Task: estimate the r2SCAN+rVV10 result for freestanding monolayer h-BN with adsorbed Cl₂ (molecular adsorption, coverage 0.74 nm⁻²).
Answer: closest-contact distance between adsorbate Cl and surface N atoms not bonded to each other 2.77 angstrom and largest-magnitude change in Cl-Cl bond length on adsorption (signed) 0.029 angstrom